First-principles data

Crystal  Symmetry  System  Functional  Result
cubic Pt-Zn-Bi compound PtZnBi  F-43m  -  r2SCAN  number of electrons in occupied 5d states per Pt atom 9.2; centroid of the occupied Pt 5d PDOS (E_F = 0) -3.53 eV; number of electrons in occupied 3d states per Zn atom 10; centroid of the occupied Zn 3d PDOS (E_F = 0) -7.38 eV; number of electrons in occupied 6s states per Bi atom 1.9; centroid of the occupied Bi 6s PDOS (E_F = 0) -11.32 eV
monoclinic La-Ni-Ru compound La8Ni2Ru  C2/m  99Ru Mössbauer spectrum  r2SCAN  Ru isomer shift relative to Ru metal 0.35 mm/s; Ru Mössbauer quadrupole coupling constant e²qQ -0.17 mm/s; main component V_zz of the EFG tensor at Ru -2.17 ×10²¹ V/m²; asymmetry parameter η of the Ru EFG tensor 0.50
tetragonal Sc2N (scandium nitride)  I41/amd  -  r2SCAN  shear modulus 85.3 GPa; Young's modulus (Y) 207 GPa; Poisson ratio 0.21; density ρ 3.60 g/cm³; B 119 GPa; universal anisotropy 0.12
orthorhombic CuSc6S4 (copper scandium sulfide)  Cmcm  -  r2SCAN  mean atoms-in-molecules (AIM) basin volume for Cu 32.1 Å³; mean atoms-in-molecules (AIM) basin volume for Sc 12.4 Å³; mean atoms-in-molecules (AIM) basin volume for S 24.4 Å³
SrCuSn  P-6m2  -  r2SCAN  ε_2^inter(0.5 eV) 9.0; ε_2^inter(0.75 eV) 18; ε_2^inter(1 eV) 16; ε_2^inter(1.25 eV) 5.3; ε_2^inter(1.5 eV) 6.1; ε_2^inter(2 eV) 16
tetragonal Cs2SnIBr3  I4mm  -  r2SCAN+rVV10  theoretical direct band gap with SOC 1.06 eV
tetragonal IrPtGe4 (iridium platinum germanide)  I41/amd  -  r2SCAN  enthalpy of formation -0.28 eV/atom
orthorhombic Rb2CuAlP2 (rubidium copper aluminum phosphide)  Ibam  -  r2SCAN+rVV10  magnitude of C_Q(Cu) 8.82 MHz; highest NQR transition frequency for Cu 4.43 MHz; main component V_zz of the EFG tensor at Al 0.187 ×10²¹ V/m²; asymmetry parameter η of the Al EFG tensor 0.36; magnitude of C_Q(Al) 0.662 MHz; highest NQR transition frequency for Al 0.194 MHz